When Hf4Co2SnSb in P-1 is calculated with r2SCAN+rVV10, the formation energy is -0.42 eV/atom.

We ran r²SCAN on ordered Mg0.25Cd0.75Te0.5Se0.5 in Cmm2 and found that its formation energy is -0.79 eV/atom.